CoCuP (P4/nmm) was studied in r2SCAN, where its site moments (Co) equals 0.41 μB.

Within r2SCAN, Ni<sub>12</sub>PtSb<sub>3</sub> (P4/mmm, tetragonal) is found to have a site moments (Pt) of 0.25 μB.

Within r2SCAN, La<sub>2</sub>MgCo (P4/mmm, tetragonal) is found to have a site moments (La) of -0.14 μB, a site moments (Mg) of 0.11 μB and a site moments (Co) of 1.58 μB.

Within r²SCAN+U+rVV10, NaAg<sub>2</sub>CrBr<sub>6</sub> (R3, rhombohedral) is found to have a site moments (Cr) of 2.93 μB.

SrYMn<sub>2</sub>O<sub>6</sub> (Pmn2<sub>1</sub>, orthorhombic) was studied in r²SCAN+U, where its site moments (Mn) equals 3.12 μB.

Eu3MoO6 (R-3) was studied in r2SCAN, where its site moments (Eu) equals 6.37 μB.

Within r2SCAN, RbNiU<sub>2</sub>S<sub>4</sub> (Cmcm, orthorhombic) is found to have a site moments (Ni) of -0.24 μB and a site moments (U) of 2.23 μB.

Within r2SCAN, WNi<sub>3</sub>Rh<sub>2</sub> (Cmmm, orthorhombic) is found to have a site moments (Rh) of 0.07 μB.

Within r2SCAN, KEuPdO<sub>3</sub> (C2/m, monoclinic) is found to have a site moments (Eu) of 6.05 μB and a site moments (Pd) of -0.04 μB.

Within r2SCAN, Tl<sub>2</sub>NpW<sub>3</sub>O<sub>12</sub> (R-3m, rhombohedral) is found to have a site moments (Np) of 2.55 μB.

Within r²SCAN+U, SrCo<sub>2</sub>SbF<sub>8</sub> (P-1, triclinic) is found to have a site moments (Co) of 2.25 μB.

Nb<sub>2</sub>FeCo<sub>9</sub> (P4/mmm, tetragonal) was studied in r2SCAN, where its site moments (Nb) equals -0.31 μB and its site moments (Fe) equals 3.00 μB.

Within r²SCAN+rVV10, SrCuMnTe<sub>3</sub> (Cmcm, orthorhombic) is found to have a site moments (Cu) of -0.05 μB and a site moments (Mn) of 4.24 μB.

Rb<sub>4</sub>Pu<sub>3</sub>SnTe<sub>8</sub> (R-3m, rhombohedral) was studied in r²SCAN+rVV10, where its site moments (Pu) equals 4.83 μB.

Ti<sub>2</sub>IrAl (F-43m, cubic) was studied in r2SCAN, where its site moments (Ir) equals -0.11 μB.

Ti<sub>2</sub>TaMo<sub>2</sub> (R-3m, rhombohedral) was studied in r2SCAN, where its site moments (Ti) equals 0.10 μB.